KPbHS2 [Cm] by r2SCAN+rVV10 → volume 24.2 Å³/atom